ordered ScTa<sub>0.5</sub>Nb<sub>0.5</sub>Ge [P-4m2]
functional: PET-MAD-S 1.6 (machine-learned potential)
remark: doubtful: the cell is unstable against strain in DFT
elastic constant C11: 104.1 GPa
elastic constant C12: 137.7 GPa
elastic constant C13: 47.42 GPa
elastic constant C33: 190.9 GPa
elastic constant C44: 49.04 GPa

Ba<sub>2</sub>LaTaS<sub>6</sub> [R-3]
functional: HSE06
remark: doubtful: the cell is unstable against strain in DFT
elastic constant C11: 101.5 GPa
elastic constant C12: 57.87 GPa
elastic constant C13: 39.58 GPa
elastic constant C33: 83.56 GPa
elastic constant C44: 8.90 GPa

MgPt3In2 [P-3m1]
functional: MACE-MPA-0 (machine-learned potential)
elastic constant C11: 171.0 GPa
elastic constant C12: 114.0 GPa
elastic constant C13: 88.32 GPa
elastic constant C33: 215.6 GPa
elastic constant C44: 3.79 GPa

YTiNb<sub>2</sub>Ge<sub>2</sub> [P4mm]
functional: PET-MAD-S 1.6 (machine-learned potential)
remark: doubtful: the cell is unstable against strain in DFT
elastic constant C11: 128.3 GPa
elastic constant C12: 141.0 GPa
elastic constant C13: 64.69 GPa
elastic constant C33: 187.6 GPa
elastic constant C44: 61.46 GPa

HfSi<sub>3</sub>C<sub>4</sub> [P-4m2]
functional: PBEsol
remark: doubtful: the cell is unstable against strain in DFT
elastic constant C11: 412.1 GPa
elastic constant C12: 41.17 GPa
elastic constant C13: 134.0 GPa
elastic constant C33: 335.8 GPa
elastic constant C44: -24.25 GPa

Ti2N [R-3m]
functional: PBEsol
remark: doubtful: the cell is unstable against strain in DFT
elastic constant C11: 341.2 GPa
elastic constant C12: 111.7 GPa
elastic constant C13: 92.91 GPa
elastic constant C33: 312.0 GPa
elastic constant C44: -2.97 GPa

LiOsF<sub>6</sub> [P312]
functional: MACE-MPA-0 (machine-learned potential)
elastic constant C11: 37.19 GPa
elastic constant C12: 13.56 GPa
elastic constant C13: 7.39 GPa
elastic constant C33: 45.88 GPa
elastic constant C44: -1.06 GPa

NaIF<sub>2</sub> [P6<sub>3</sub>/mmc]
functional: PET-MAD-S 1.6+D3(BJ) (machine-learned potential)
remark: doubtful: the cell is unstable against strain in DFT
elastic constant C11: 40.51 GPa
elastic constant C12: 14.39 GPa
elastic constant C13: 19.69 GPa
elastic constant C33: 73.44 GPa
elastic constant C44: -15.31 GPa

NbIr<sub>2</sub> [I4/mmm]
functional: BLYP
remark: doubtful: the cell is unstable against strain in DFT
elastic constant C11: 213.5 GPa
elastic constant C12: 307.5 GPa
elastic constant C13: 188.4 GPa
elastic constant C33: 306.1 GPa
elastic constant C44: 68.79 GPa

Mn<sub>3</sub>Ag<sub>3</sub>O<sub>4</sub> [R-3m]
functional: PET-OMat-S (machine-learned potential)
remark: not the ground state
elastic constant C11: 60.57 GPa
elastic constant C12: 47.64 GPa
elastic constant C13: 8.50 GPa
elastic constant C33: 30.11 GPa
elastic constant C44: 0.54 GPa

RbNaS [F-43m]
functional: PBEsol
elastic constant C11: 38.53 GPa
elastic constant C12: 12.88 GPa
elastic constant C44: -1.88 GPa

Mg<sub>2</sub>PI [R3m]
functional: PBEsol
remark: doubtful: the cell is unstable against strain in DFT
elastic constant C11: 87.50 GPa
elastic constant C12: 26.37 GPa
elastic constant C13: 2.18 GPa
elastic constant C33: 62.34 GPa
elastic constant C44: -60.16 GPa

K<sub>7</sub>TaO<sub>6</sub> [R3]
functional: PBEsol
remark: doubtful: the cell is unstable against strain in DFT
elastic constant C11: -129.7 GPa
elastic constant C12: 222.7 GPa
elastic constant C13: 30.69 GPa
elastic constant C33: 60.88 GPa
elastic constant C44: -3.17 GPa

YGa<sub>2</sub>Ge<sub>2</sub> [I4/mmm]
functional: PBEsol
remark: doubtful: the cell is unstable against strain in DFT
elastic constant C11: 107.2 GPa
elastic constant C12: 76.21 GPa
elastic constant C13: 40.22 GPa
elastic constant C33: 160.3 GPa
elastic constant C44: 11.14 GPa

Ce2TiAlO6 [R-3]
functional: PBEsol
remark: doubtful: the cell is unstable against strain in DFT
elastic constant C11: 162.9 GPa
elastic constant C12: 292.3 GPa
elastic constant C13: 141.6 GPa
elastic constant C33: 272.6 GPa
elastic constant C44: -75.48 GPa

Nb<sub>2</sub>As [I4/mmm]
functional: PBEsol
remark: doubtful: the cell is unstable against strain in DFT
elastic constant C11: 177.1 GPa
elastic constant C12: 219.8 GPa
elastic constant C13: 137.9 GPa
elastic constant C33: 358.3 GPa
elastic constant C44: 67.75 GPa